Simulation summary

crystal	symmetry	method	result
K2TlPuO6	Fm-3m	hybrid DFT (HSE06)	calculated energy band gap 2.1 eV
ScPd2Ga2Sn	P-3m1	DFT (r2SCAN)	R(450 nm) 51 %; R(550 nm) 60 %; R(633 nm) 62 %; R(650 nm) 63 %
CuZn8	I4/mmm	DFT (r2SCAN)	Im ε_inter at ħω = 0.5 eV 22; Im ε_inter at ħω = 0.75 eV 58; Im ε_inter at ħω = 1 eV 65; Im ε_inter at ħω = 1.25 eV 45; Im ε_inter at ħω = 1.5 eV 24; Im ε_inter at ħω = 2 eV 10
Ba4As	Fdd2	r²SCAN+rVV10	DOS(E_F) 0.15 per eV per atom
MoFeAl	I4mm	DFT (r2SCAN)	logarithmic volume derivative of the magnetic moment 2.12; modulus of hydrostatic compression 172 GPa
HfTi3Ru2	P4/mmm	DFT (r2SCAN)	wavelength of the dip in reflectivity 490 nm; minimum reflectance of the dip 53 %
HfNb2B4	Immm	DFT (r2SCAN)	N(E_F) with SOC 0.13 per eV per atom; cohesive energy E_c including the spin-orbit interaction 7.15 eV atom⁻¹
Ta5Al3C	P6_3/mcm	DFT (r2SCAN)	elastic constant C11 364 GPa; elastic constant C12 115 GPa; elastic constant C13 107 GPa; elastic constant C33 399 GPa; elastic constant C44 134 GPa
AgAl8	I4/mmm	DFT (r2SCAN)	σ_abs/V for a small spherical nanoparticle in water at λ = 400–700 nm 4.2 μm²/μm³; σ_abs/V for a small spherical nanoparticle in water at λ = 700–1350 nm 1.1 μm²/μm³
YCuGa2	Cmcm	DFT (r2SCAN)	L* (CIELAB colour) 73; a* 0.00; b* 2; CIE 1976 a,b chroma 2
HfZr2Pt	Imm2	DFT (r2SCAN)	DOS(E_F) 1.01 per eV per atom
BiAuO3	Pnma	r²SCAN+rVV10	energy above the ground-state hull 40 meV per atom; E_coh per atom 3.75 eV atom⁻¹; density ρ 10.43 g/cm3; DFT+SOC formation energy -0.695 eV atom⁻¹
Y2MgIn	P4/mmm	DFT (r2SCAN)	DOS(E_F) 0.69 per eV per atom
SrCa7Mn6Cr2O23	P1	r²SCAN+U shifted to the HSE06 gap	RI (long-wavelength limit) 2.48; electronic dielectric constant 6.17; optical constant n at 589 nm 2.42; static electronic birefringence 0.221; Δn at 589 nm 0.744; absorption threshold for vertical transitions at α = 1 μm⁻¹ 1.70 eV
EuCu3Se3	R-3	DFT (r2SCAN)	magnetic moment 0.9 μB per atom
YPb2	Cmcm	DFT (r2SCAN)	Im ε_inter at ħω = 0.5 eV 92; Im ε_inter at ħω = 0.75 eV 52; Im ε_inter at ħω = 1 eV 34; Im ε_inter at ħω = 1.25 eV 25; Im ε_inter at ħω = 1.5 eV 23; Im ε_inter at ħω = 2 eV 17